DFT results

According to r²SCAN, γ-TaNO (+1.6% isotropic strain within the (001) plane) has a mean electron mass of 1.21 electron masses.